{"compound": "monoclinic Hf2LuO5I", "space_group": "P21/c", "method": "DD-r2SCANH with spin-orbit coupling", "calculated band gap E_g [eV]": 4.72}
{"compound": "tetragonal YBi3As4O16", "space_group": "P-4", "method": "r2SCAN+rVV10", "formation enthalpy [eV/atom]": -1.79}
{"compound": "rhombohedral RhInNi2O6", "space_group": "R3", "method": "DFT-r2SCAN", "D_calc [g cm⁻³]": 6.92, "signed distance to the hull of all other phases (positive above) [meV per atom]": 88, "cohesive energy per atom [eV/atom]": 4.59, "total DOS at the Fermi energy [per eV per atom]": 0.28}
{"compound": "B2AsP", "space_group": "I-42d", "method": "HSE06+D3", "calculated band gap E_g [eV]": 1.83}
{"compound": "trigonal Sn6Ir5Rh2Po2", "space_group": "P-3m1", "method": "DFT-r2SCAN", "magnetic moment per atom [μ_B/atom]": 0.00}
{"compound": "tetragonal PdCs8I6", "space_group": "I4/mmm", "method": "r2SCAN+rVV10", "calculated band gap E_g [eV]": 1.08}
{"compound": "alpha-vanadium(IV) oxide sulfate (001) surface", "space_group": "P4/n", "method": "HSE06, with the vacuum from r2SCAN+rVV10", "E_vac − E_VBM (HSE06) [eV]": 9.12, "hybrid-functional (HSE06) electron affinity at the most stable facet [eV]": 5.38}
{"compound": "tetragonal AgNdCl4", "space_group": "P4/nbm", "method": "r2SCAN+rVV10", "incompressibility [GPa]": 50}
{"compound": "orthorhombic Sn4Ga5Ti15", "space_group": "Ima2", "method": "DFT-r2SCAN", "volume [A^3/atom]": 17.4}
{"compound": "trigonal Sn2Cd3TeI4Br4", "space_group": "P-3m1", "method": "r2SCAN+rVV10", "D_calc [g cm⁻³]": 5.48, "signed distance to the hull of all other phases (positive above) [meV per atom]": 34, "cohesive energy per atom [eV/atom]": 2.52}
{"compound": "trigonal GaVO4 (gallium vanadate)", "space_group": "P3121", "method": "r2SCAN+U", "formation enthalpy [eV/atom]": -2.24}
{"compound": "wurtzite ZnSe", "space_group": "P63mc", "method": "DFT-HSE06", "calculated smallest valence-to-conduction band separation at the same k-point [eV]": 2.52, "lab value": "band gap = 2.83 eV (wurtzite, 300 K)"}
{"compound": "tetragonal V8Si8As7Te", "space_group": "P4mm", "method": "revTPSS", "calculated band gap E_g [eV]": 0.00}
{"compound": "tetragonal AlZn2AgTe4", "space_group": "I-42m", "method": "DFT-r2SCAN", "D_calc [g cm⁻³]": 5.43, "signed distance to the hull of all other phases (positive above) [meV per atom]": 5, "cohesive energy per atom [eV/atom]": 2.81}
{"compound": "orthorhombic PtK2P2", "space_group": "Cmcm", "method": "r2SCAN+rVV10", "volume [A^3/atom]": 24.0}
{"compound": "triclinic Cd8CuAg15Ge8Se32", "space_group": "P1", "method": "HSEsol", "magnetic moment per atom [μ_B/atom]": 0.00}
{"compound": "Pb4O3I2", "space_group": "Pbam", "method": "r2SCAN+rVV10", "D_calc [g cm⁻³]": 7.66, "signed distance to the hull of all other phases (positive above) [meV per atom]": 41, "cohesive energy per atom [eV/atom]": 3.75}
{"compound": "(COS)2(CO2)9", "space_group": "P-1", "method": "DFT-HSE06", "calculated smallest valence-to-conduction band separation at the same k-point [eV]": 6.02}
{"compound": "Na2Ir2O7", "space_group": "I41md", "system": "(101) surface", "method": "DFT-r2SCAN", "surface energy σ [J m-2]": 1.01}
{"compound": "hexagonal TiZr3Ge5", "space_group": "P63/mcm", "method": "DFT-r2SCAN", "volume [A^3/atom]": 18.1}
{"compound": "hexagonal Zr2BN (10-18) surface", "space_group": "P63/mmc", "method": "DFT-r2SCAN", "surface energy σ [J m-2]": 2.23}
{"compound": "tetragonal SrO2 (strontium peroxide)", "space_group": "I4/mmm", "system": "N_O", "method": "the study of a defect (r2SCAN, against HSE06's band edges)", "defect formation energy at mid-gap under the most favorable growth conditions [eV]": 2.78}
{"compound": "monoclinic AlCsSe2", "space_group": "C2/c", "method": "DFT-r2SCAN", "shear modulus of elasticity [GPa]": 7, "modulus of elasticity [GPa]": 19}
{"compound": "CoScO3", "space_group": "Pnma", "system": "(010) surface, no spin", "method": "DFT-r2SCAN", "remark": "may be polar", "surface energy σ [J m-2]": 2.26}